Computed values

compound & symmetry & case & method & result \\
\hline
cesium hexachloroantimonate (CsSbCl6) & No. 148 & biaxially strained by -1.2% in the (0001) plane & r2SCAN+D3(BJ)-ATM & ε(0) 5.4 \\
ScInZr4N6 & C2/m & - & r2SCAN & E_f -1.61 eV atom⁻¹ \\